Computed values

Q: What does DFT (r2SCAN) give for YNiCuZn [R3m, no. 160]?
A: The calculated band gap is 0.0 eV.

Q: What does DFT (r2SCAN) give for a (110) slab of MnCo2Al3 [P4/mmm, no. 123] (8.0 Å thick)?
A: The calculated band gap is 0.0 eV.

Task: estimate the HISS result for a (010) slab of La3Co2Ge4 [C2/m, no. 12] (8.3 Å thick).
Answer: calculated band gap 0.0 eV

Q: What does DFT (r2SCAN) give for Ti2Pd2GaBi [I-42d, no. 122]?
A: The calculated band gap is 0.5 eV.

Q: What does HISS+SOC give for a (100) slab of CaRu2C2 [I4/mmm, no. 139] (7.5 Å thick)?
A: The calculated band gap is 0.0 eV.

Q: What does hybrid DFT (HSE06) give for SrRhNiSb2 [P4/nmm, no. 129]?
A: The calculated band gap is 0.0 eV.

Task: estimate the hybrid DFT (HSE06) result for MgHgZn2Se4 [I-4, no. 82].
Answer: calculated band gap 1.9 eV

Task: estimate the HISS result for a (110) film of CaNbRh2 (thickness ≈ 9 Å, indices referred to the ordered cell).
Answer: calculated band gap 0.0 eV